First-principles data

Within PBEsol, Pt₂Cu₂Al (R-3m) is found to have a density of states N(E) averaged over approximately EF ± 0.4 eV of 0.583 states/eV per atom.
Sc₃RhNi₂Si₃ (Amm2) was studied in PET-OMat-S (machine-learned potential), where its ΘD (elastic) equals 493.1 K.
Within PBEsol, Mo₃N₂ (R-3c) is found to have a volume of 11.1 Å³/atom.
Within HSE06, Zr substituting for Sc in BaSc2Pt2 (I4/mmm) (1 in 10) (remark: doubtful: it includes the strain energy of another functional's geometry) is found to have an energy of substitution of 0.70 eV.
Within PET-OMAD-S (machine-learned potential), neutral antisite Ga on the Al sublattice in PdGa₄Al (I4/mcm) (relative to the pure elements, supercell of 24 atoms) is found to have an energy of formation of 0.16 eV.
Within r2SCAN, As substituting for N (site 3 of 4) in Ga3Al3N4P2 (P3m1) (1 in 12) is found to have an a-axis length of 3.401 angstrom, a c of 16.91 angstrom, a doped-site bond distance d_avg, averaged over the 4 nearest neighbours of 2.354 angstrom and a per-atom volume change ΔV/V0 of 4.155 %.
In5GaP2Sb4 (Cm) was studied in PET-MAD-S 1.6 (machine-learned potential), where its G_VRH equals 24.06 GPa, its Hill Young's modulus EH equals 62.02 GPa, its maximum zone-centre vibrational frequency of the computational cell equals 308.8 cm-1, its ν_VRH equals 0.289, its Vickers hardness predicted by an empirical model equals 3.633 GPa and its polycrystalline longitudinal elastic wave velocity vl equals 3.876 km s⁻¹.
Within r2SCAN, LaPdGa₂Si(010) surface (Imm2) (12.6 Å thick) is found to have an average nearest-neighbor distance of 2.623 angstrom, a distance between the top and bottom atomic planes of the slab of 11.24 angstrom and a minimum nearest-neighbour distance of 2.419 angstrom.
Within r²SCAN+rVV10, Pb₂CdTe₃ (P-3m1) is found to have a volume of 31.9 Å³/atom.
Within PBEsol, Si substituting for Ge in Mn2FeGeN (I4/mcm) (1 in 8) (remark: doubtful) is found to have a total spin magnetic moment of the cell of 1.025 μB.
Within HISS, the (010) surface of Sc3RhCo2Ge3 (Amm2) (16.6 Å film) (remark: doubtful: it includes the strain energy of another functional's geometry) is found to have a surface energy γ of 2.26 J m⁻².
Within r²SCAN+D3(BJ), 2H-tin(IV) sulfide is found to have a hole conductivity effective mass (directional harmonic mean) of 1.094 m_0.